First-principles data

1. strontium digermanide (SrGe2) [R-3m], neutral v_Ge (site 2 of 2), 24-atom cell, Ge-rich: WC (remark: doubtful: it includes the strain energy of another functional's geometry) E_form 1.3 eV
2. GaAl4B3P8 [Cm], neutral P vacancy (site 5 of 6), 32-atom cell, from the pure elements: PBEsol E_form 2.0 eV
3. Ta3Mn7FeAl [P3m1], neutral Al-on-Ta antisite (next to 3 Al, 3 Fe, 9 Mn and 1 Ta), 36-atom cell, from the pure elements: r2SCAN+rVV10 (remark: doubtful: it includes the strain energy of another functional's geometry) E_form 0.7 eV
4. SnTiS3Se [P3m1], neutral v_S (site 2 of 6), 36-atom cell, from the pure elements: r2SCAN+rVV10 (remark: doubtful: it includes the strain energy of another functional's geometry) E_form 2.0 eV
5. Sb3AsTe3 [C2/m], neutral Te-on-Sb antisite (site 3 of 3), 42-atom cell, from the pure elements: r2SCAN+D3(BJ) E_form 1.1 eV
6. Y6Si2PTe3 [C2/m], neutral v_Si, 36-atom cell, from the pure elements: r2SCAN E_form 2.6 eV
7. BiScSe [P4/nmm], neutral H_i, 24-atom cell, from the pure elements: PBEsol E_form 0.2 eV
8. Al2Zn3Ag2 [C2/m], neutral v_Zn (next to 4 Ag, 3 Al and 5 Zn), 28-atom cell, from the pure elements: PBEsol E_form 0.5 eV
9. CoYBN [P4/nmm], neutral Co_Y, 32-atom cell, from the pure elements: PBEsol (remark: doubtful: this method may have relaxed the cell to another structure than the given one) E_form 6.0 eV
10. NiMgSi [I4/mmm], neutral v_Ni, 30-atom cell, from the pure elements: SevenNet-l3i5 (machine-learned potential) E_form 1.6 eV
11. GaIn6NAs6 [Cm], neutral v_In (site 5 of 6), 42-atom cell, from the pure elements: r2SCAN E_form 3.5 eV
12. AlIn5As6 [P-1], neutral Al_i, 36-atom cell, from the pure elements: r2SCAN+D3(BJ) (remark: doubtful: it includes the strain energy of another functional's geometry) E_form -0.7 eV
13. LaZn5Ga7 [C2], neutral Zn vacancy (next to 7 Ga and 3 Zn), 26-atom cell, from the pure elements: PET-OMAD-S (machine-learned potential) E_form -0.2 eV
14. Al9Mg5 [R-3m], neutral Al_Mg (16-fold site), 56-atom cell, Mg-rich: BLYP (remark: doubtful: it includes the strain energy of another functional's geometry) E_form 0.4 eV
15. ordered In0.75Ga0.25As [P3m1], neutral Ga_In (site 2 of 3), 32-atom cell, from the pure elements: HSE06 (remark: doubtful: it includes the strain energy of another functional's geometry) E_form -0.1 eV
16. Al6In2P5As3 [P3m1], neutral v_In (next to 4 P), 64-atom cell, from the pure elements: PBEsol (remark: doubtful) E_form 3.6 eV
17. Pt2NiAl3 [R3m], neutral Al interstitial, 24-atom cell, from the pure elements: HSE06 (remark: doubtful: it includes the strain energy of another functional's geometry) E_form -3.1 eV
18. CdZrF6 [Fm-3m], neutral F interstitial, 32-atom cell, from the pure elements: LDA (remark: doubtful: it includes the strain energy of another functional's geometry) E_form 1.2 eV
19. Sn2AlY [P4/mmm], neutral Y_Sn, 32-atom cell, from the pure elements: HSE06 (remark: doubtful: it includes the strain energy of another functional's geometry) E_form -0.3 eV
20. Ni2Ir3La [P6/mmm], neutral Ir_Ni, 36-atom cell, from the pure elements: HSE06 (remark: doubtful: it includes the strain energy of another functional's geometry) E_form 0.3 eV
21. 6H-ZnS [P63mc], neutral Zn vacancy (site 1 of 3), 36-atom cell, Zn-rich: PBEsol (remark: doubtful) E_form 4.1 eV
22. Pt2BaP2 [I4/mmm], neutral P_i, 25-atom cell, from the pure elements: AM05 (remark: doubtful: it includes the strain energy of another functional's geometry) E_form 1.1 eV
23. AlWTi2 [Fm-3m], neutral Al_W, 32-atom cell, from the pure elements: PET-OMat-S (machine-learned potential) E_form -0.5 eV
24. WMo14Al [P4/mmm], neutral Mo vacancy (site 2 of 5), 32-atom cell, from the pure elements: PET-OMat-S (machine-learned potential) E_form 3.1 eV
25. AlMo3W2N6 [P3m1], neutral v_W (site 1 of 2), 48-atom cell, from the pure elements: HSE06 (remark: doubtful: it includes the strain energy of another functional's geometry) E_form 0.1 eV
26. Cd6SSe5 [P31m], neutral Se vacancy (site 2 of 2), 36-atom cell, from the pure elements: r2SCAN E_form 3.2 eV
27. SnHfNb2S8 [P2/m], neutral Sn-on-Nb antisite (site 1 of 2), 24-atom cell, from the pure elements: r2SCAN+D3(BJ)-ATM E_form 2.0 eV
28. SrCa2YPt [P4/mmm], neutral Y vacancy, 30-atom cell, from the pure elements: vdW-DF2 (remark: doubtful: it includes the strain energy of another functional's geometry) E_form 0.8 eV
29. Al2Te2ClI [Cm], neutral v_Te (site 2 of 2), 36-atom cell, from the pure elements: rVV10 E_form 2.4 eV
30. Sn3GaMg4 [P4/mmm], neutral v_Sn (site 1 of 2), 32-atom cell, from the pure elements: r2SCAN+SOC (remark: doubtful: it includes the strain energy of another functional's geometry) E_form 0.2 eV
31. PtZr2HfTe8 [P3m1], neutral v_Zr (site 1 of 2), 36-atom cell, from the pure elements: SOGGA (remark: doubtful: it includes the strain energy of another functional's geometry) E_form 4.5 eV
32. SnCu2AgSe4 [I-42m], neutral v_Sn, 32-atom cell, from the pure elements: PET-OMAD-S (machine-learned potential) E_form 3.2 eV